Computed values

Calculations on a pair of H atoms occupying interstitial sites in Mo in Im3̄m (2.75 Å pair in a 108-site cell, 4 Mo in the first shell of each H, 1 host atom common to both) with r2SCAN yield a relaxation volume change ΔV_rel on pairing of 0.0 Å3, a maximum displacement d_max of the host atoms of 0.10 Å, a Bader charge on H of -0.53 e and a closest H-Mo contact of 1.83 Å.